r²SCAN run on amorphous InGaZnO4 of low density (5.53 g/cm³), Zn atom (bonded to 4 O; 3.45 Å from the defect) at interstitial H (charge -1; as H on metal; nearest metals In at 1.8 Å, In at 2.0 Å, In at 3.3 Å, Zn at 3.4 Å and Ga at 3.4 Å) (remark: such values missed their lab check; a learned potential made the glass; usually not the lowest form at this charge; the sign means little, as η is near 1) finished: ⁶⁷Zn quadrupolar coupling constant C_Q = 10.3 MHz, electric field gradient asymmetry parameter = 0.97